According to hybrid DFT (HSE06), interstitial Ta in monoclinic HfO2 [P21/c] (charge +2, spin 1/2, about C1 symmetry, nucleus: O with 1 Ta at 2.10 Å and 3 Hf at 2.13 to 2.21 Å, 2.1 Å from the atom with the most spin) has an oxygen-17 hyperfine interaction tensor eigenvalue closest to zero of 2.74 MHz, a ¹⁷O A-tensor eigenvalue of intermediate magnitude of 6.48 MHz, a largest-magnitude principal value of the ¹⁷O hyperfine tensor of -11.7 MHz and an A<sub>iso</sub>^core(¹⁷O) of 2.14 MHz. At the hybrid DFT (HSE06) level, hydrogen in an interstitial position next to a fluorine dopant on an oxygen site in α-quartz SiO<sub>2</sub> [No. 154] (charge +1, spin 1/2, about C1 symmetry, nucleus: O with 2 Si at 1.59 to 1.64 Å, 2.34 Å from the atom with the most spin) (remark: this charge is never the stable one) shows an oxygen-17 hyperfine interaction tensor eigenvalue closest to zero of -0.83 MHz, a ¹⁷O A-tensor eigenvalue of intermediate magnitude of -1.02 MHz, a largest-magnitude principal value of the ¹⁷O hyperfine tensor of -31.4 MHz and an A<sub>iso</sub>^core(¹⁷O) of 8.04 MHz. At the hybrid DFT (HSE06) level, the oxygen vacancy next to a germanium dopant on an aluminum site in alpha-Al<sub>2</sub>O<sub>3</sub> (charge 0, spin 1/2, about C1 symmetry, nucleus: O with 4 Al at 1.86 to 1.99 Å, 3.82 Å from the atom with the most spin) shows an oxygen-17 hyperfine interaction tensor eigenvalue closest to zero of -28.3 MHz, a ¹⁷O A-tensor eigenvalue of intermediate magnitude of -28.4 MHz, a largest-magnitude principal value of the ¹⁷O hyperfine tensor of -39.3 MHz and an A<sub>iso</sub>^core(¹⁷O) of 2.33 MHz. According to hybrid DFT (HSE06), nitrogen in an interstitial position in monoclinic InGaZnO<sub>4</sub> [No. 10] (Ga and Zn ordered in rows, charge +2, spin 1/2, about Cs symmetry, nucleus: O with 1 N at 1.36 Å and 1 Ga at 1.95 Å, 1.36 Å from the atom with the most spin) has an oxygen-17 hyperfine interaction tensor eigenvalue closest to zero of 5.08 MHz, a ¹⁷O A-tensor eigenvalue of intermediate magnitude of 8.01 MHz, a largest-magnitude principal value of the ¹⁷O hyperfine tensor of -59.9 MHz and an A<sub>iso</sub>^core(¹⁷O) of 16.0 MHz.